First-principles data

1. orthorhombic Hf$_{0.5}$Zr$_{0.5}$O$_2$(100) film on an amorphous SiO$_2$ substrate, Zr atom (bonded to 6 O at 1.97 to 2.48 Å; 2.2 Å from the defect's centre; 1.5 Å into the orthorhombic Hf0.5Zr0.5O2 from the interface) at an O vacancy with added 2 H (charge +4; 0.7 Å into the amorphous SiO2 from the interface) in a stack: HSE06 (remark: one small model of the interface; the alloy is an ordered stand-in; the passivant doesn't stay bonded at the defect) IAO partial charge on Zr in the ground state 1.66 e